Computed values

β-Si₃N₄, rhodium at the silicon position (Rh_{Si}), charge -1, spin 1, about C1 symmetry, nucleus: Rh with 4 N at 1.91 to 2.05 Å, part of the defect and with the most spin
functional: HSE06 hybrid DFT
remark: transition-metal guests' couplings missed their lab check; the orbital term is left out, and may be large
smallest-magnitude eigenvalue of the ¹⁰³Rh hyperfine tensor A: 12.0 MHz
intermediate-magnitude principal value of the ¹⁰³Rh hyperfine tensor: 26.8 MHz
rhodium-103 principal hyperfine constant largest in magnitude: 72.4 MHz
core-polarisation contribution to the isotropic ¹⁰³Rh hyperfine constant: 12.3 MHz

HfZrO4 [Pc], Rh on Hf's site, polar orthorhombic phase, Hf and Zr in alternate (001) planes, charge +1, spin 1, about C1 symmetry, nucleus: Rh with 6 O at 1.80 to 2.07 Å, part of the defect and with the most spin
functional: HSE06 hybrid DFT
remark: transition-metal guests' couplings missed their lab check; the orbital term is left out, and may be large
smallest-magnitude eigenvalue of the ¹⁰³Rh hyperfine tensor A: 16.8 MHz
intermediate-magnitude principal value of the ¹⁰³Rh hyperfine tensor: 45.6 MHz
rhodium-103 principal hyperfine constant largest in magnitude: 50.9 MHz
core-polarisation contribution to the isotropic ¹⁰³Rh hyperfine constant: 12.0 MHz